Computed values

Formula; Space group; Case; Method; Remark; Result
α-cristobalite SiO2(101) slab bearing 4.9 single silanols (≡Si-OH) per square nanometer of surface; -; "band of the Si-O stretch of OH bonded to Si (the higher in wavenumber of 2 such; one mode per cell) at the reacting site after the step O-H* + Hf(MeCp)2Me(OMe) → O-Hf(MeCp)Me(OMe)* + MeCpH, lateral cell size 1.6 nm²"; DFT (PBEsol); "not checked against measurements; the product may have lower forms"; IR intensity per cell with the field normal to the surface 46 km/mol
breaking of the Ge-O bond in a cluster model of SiGe oxide, Ge(OH)3-OSiH3, on reaction with HF in the aqueous phase; -; with 6 extra explicit water molecules and 1 M etchant, via an associative route; r2SCAN-D4/SMD//B3LYP-D4; "this method missed its lab check; the change with temperature is unreliable"; log10 of the reaction rate per bond in 1/s from the Eyring equation at 80 °C with 1 M etchant 6.9
Si DB (SiO2≡Si•) near the SiO2/strained Si0.75Ge0.25(110) interface (Si0.75Ge0.25 lattice-matched to Si); -; 1.4 Å into the amorphous SiO2 from interface 1, total charge 0, reaction: Si-F + H2O → Si-OH + HF; HSE06 + transition-state theory with a kT/h prefactor; "one path at one site in one model; an end point may not be fully relaxed; the path dips below its start; the reactants have a lower arrangement; not checked against measurements"; "log10(kf/s⁻¹) with zero-point energy correction at 125 °C 8.0; log10(kf/s⁻¹) with zero-point energy correction at 400 °C 10.2"
CuAu-I ordered In0.5Ga0.5As; -; defect pair of a Si atom occupying an In lattice site and a Ga monovacancy (SiIn–VGa), In and Ga in alternate (001) planes (the real alloy is mostly random), charge -2, C1 symmetry, local vibrational mode: the 3rd highest of 3; DFT (r2SCAN); -; "fractional contribution of the defect's silicon atom to the kinetic energy of the mode 0.82; fractional contribution to the kinetic energy of the mode from one arsenic atom located 2.45 Å from the defect silicon 0.09; fractional contribution to the kinetic energy of the mode from one arsenic atom located 2.44 Å from the defect silicon 0.04; angle between the c axis and the displacement of the defect Si atom 53 deg"
TiSi; Pnma; Au migration by the vacancy mechanism, on Ti's site, paired with a vacancy of Ti, axes b < c < a; PBEsol on r2SCAN geometries; not checked against measurements; solute–vacancy binding energy (positive = attractive) 0.46 eV
interstitial H near the GeO2/Ge(001) interface; -; 2.5 Å on the Ge side of interface 2, coordinated by 1 O at charge +1 and by 1 Ge at charge -1; DFT (r2SCAN); "one site in one model; shallow levels aren't counted; includes a wider rearrangement of the stack; its depth differs with its charge"; "stable defect charge at EF − EV = 0, with EV that of Ge 1 e; defect charge state with the Fermi level at the Ge conduction band edge -1 e"
tetragonal P42/nmc HfO2 with Al and W substituting 6.25% and 3.12% of the cations, respectively; -; zero external stress, random alloy modelled by one Hf29Al2WO64 SQS; r2SCAN+rVV10; the tetragonal cell is distorted, and is tetragonal only on average; unit-cell volume per cation site 33.07 Å^3
ZnS in the cubic F-43m structure with 1.56% of the S atoms replaced by Cl (4.0×10²⁰ cm⁻³); -; periodic dopants in the neutral charge state, lattice vectors of the r2SCAN-relaxed undoped host, spin-orbit effects omitted; DFT (r2SCAN); the same calculation in HSE06 missed its lab check; computed ΔEg on doping (host-like band edges) -0.031 eV